| crystal | symmetry | case | theory | remark | result |
|---|---|---|---|---|---|
| Cs₂SnGeCl₂Br₄ | Cm | 2/2 superlattice | GGA-PBEsol | doubtful: differences from other cells or methods may come from unequal k-meshes, smearings or other settings | average distance from Ge to its 3 nearest neighbors 2.516 Å; average distance from Sn to its 3 nearest neighbors 2.761 Å |
| YPtSiGe | Amm2 | 1/1 superlattice | r²SCAN | - | average distance from Ge to its 3 nearest neighbors 2.447 Å |